{"formula": "MgZn2Hg2Te5", "sg": "Imm2", "xc": "HSE06", "calculated direct band gap [eV]": 1.237}
{"formula": "Zn₂SSe", "sg": "Cm, #8", "xc": "PBE0@PBE", "calculated E_g [eV]": 3.53}
{"formula": "Hf3Pb", "sg": "Cmcm", "xc": "vdW-DF3-opt1", "electronic density of states near the Fermi level (within about 0.2 eV) [states/eV per atom]": 0.775}
{"formula": "HfTaS₂Se₂", "sg": "P3̄m1, #164", "xc": "r²SCAN+rVV10", "remark": "without LO-TO splitting", "maximum zone-center phonon frequency (no LO-TO splitting) [1/cm]": 338}
{"formula": "ZrFePt4", "sg": "F-43m", "xc": "LAK", "remark": "doubtful: it includes the strain energy of another functional's geometry", "formation energy from the elements [eV per atom]": -0.46}
{"formula": "lanthanum nickel manganese silicide La₂Ni₃MnSi₄", "sg": "P4̄m2, #115", "case": "lattice parameters set to La₂Ni₃MnGe₄ values", "xc": "PET-OMat-S (machine-learned potential)", "elastic stiffness c44 [GPa]": 67.43, "Poisson's ratio (Voigt–Reuss–Hill average)": 0.253, "polycrystalline longitudinal sound velocity [km s⁻¹]": 4.928, "polycrystalline transverse sound velocity [km s⁻¹]": 2.832, "Θ_D (elastic) [K]": 359.1}
{"formula": "MgGa₂GeO₆", "sg": "R3, #146", "case": "lattice parameters set to MgGa₂SnO₆ values", "xc": "r2SCAN", "hole effective mass (harmonic mean over directions) [m_e]": 1.960, "median optical transition energy [eV]": 10.06}
{"formula": "wurtzite LiBr", "case": "external pressure of 3 GPa", "xc": "optB88-vdW", "hole effective mass (harmonic mean over directions) [m_e]": 0.979}